Calculations on Bi6S2Se2Te5 (space group C2/m, no. 12) with rev-vdW-DF2 yield a direction-averaged hole mass mh (harmonic mean) of 0.167 m_0.

Calculations on C12H10CuN12 (space group P-1) (+1.5% biaxial strain in the (001) plane) with HSE06+D3(BJ) (remark: doubtful) yield a direction-averaged hole mass mh (harmonic mean) of 4.686 m_0.